Calculated properties

We ran r²SCAN on the Mössbauer signal from 121Sb nuclei in chromium diantimonide in P-1 and found that its average Mössbauer isomer shift (IS) referenced to InSb is -0.87 mm/s.